Formula & Space group & System & expt. & Theory & Remark & Result \\
\hline
TaNb2Co8Al & R3m & +1% uniaxial strain along [0001] & - & SCAN & doubtful & net magnetic moment μ 0.82 μ_B/atom \\
MnAl & #123 & under uniaxial strain of +3% in the [110] direction, other dimensions fixed & - & GGA-PBEsol & - & net magnetic moment μ 1.15 μ_B/atom \\
NiCu & #221 & - & - & PET-OMat-S (machine-learned potential) & - & heat of formation 0.08 eV per atom \\
CoGaAl$_2$ & #63 & - & - & PET-OMat-S (machine-learned potential) & - & min. optical phonon freq. at Γ (imag. as negative) 91.91 1/cm \\
Ti$_4$AlC$_2$Se & #187 & in the Hf$_4$AlC$_2$Se lattice & - & rSCAN & - & N(E) within ~0.2 eV of E$_F$ 0.327 states/eV per atom \\
Ca$_3$V$_2$O$_8$ & #12 & - & Ca3V2O8 (R3c): formation enthalpy = -3777.9 kJ/mol (298 K) & GGA-PBEsol & - & heat of formation -2.92 eV per atom \\
YAl$_2$Hf$_3$C$_5$N & #1 & - & - & GGA-PBEsol & - & N(E) within ~0.4 eV of E$_F$ 0.413 states/eV per atom \\
Hf$_2$VS$_2$Se$_4$ & #164 & uniaxial strain ∥ [0001]: -0.8% & - & HSE06+D3(BJ) & - & net magnetic moment μ 0.11 μ_B/atom \\
In$_6$AlGaP$_8$ & #38 & - & - & r²SCAN & - & heat of formation -0.43 eV per atom \\
YRu$_3$B$_2$ & #191 & - & a = 5.471 Å (hexagonal CeCo3B2 type) & GGA-PBEsol & - & density ρ 8.906 g/cc; average distance from each atom to its closest neighbor 2.310 angstrom; unit cell dimension a 5.452 angstrom; c 2.996 angstrom; average distance from the Y site to its 20 nearest neighbors 3.110 angstrom \\
SO$_2$ & #4 & - & SO2 (phase not stated): density = 1.9 g/cm³ & r2SCAN+D3(BJ) & - & lattice constant b 4.351 angstrom; c 6.155 angstrom; density ρ 2.047 g/cc; average distance from each atom to its closest neighbor 1.438 angstrom; cell angle beta (conventional cell) 101.2 degrees \\
Nb$_3$Si$_2$ & #127 & (100)-plane biaxial strain: +1.6%, cell clamped out of plane & - & LAK & - & N(E) within ~0.2 eV of E$_F$ 0.611 states/eV per atom \\
CsK$_2$Cu$_3$C$_6$ & #12 & - & - & r²SCAN & - & electron effective mass m* 0.48 m_0 \\
B$_5$AlN$_4$P$_2$ & #146 & under biaxial strain of -1% in the (0001) plane & - & TASK & - & electron effective mass m* 0.60 m_0 \\
LuNbSe$_4$ & #15 & under biaxial strain of +0.5% in the (001) plane & - & r²SCAN & doubtful: the cell may not be fully relaxed & shortest Se–X distance (X in the first shell) 2.441 angstrom; maximum first-shell bond length around selenium 2.982 angstrom \\
BaAg$_2$SiTe$_3$Se & #35 & - & - & DD-RSH-CAM & - & calculated energy band gap 1.29 eV \\